[r2SCAN] monoclinic Ni4GeAs (space group P2_1/m): bulk modulus = 161 GPa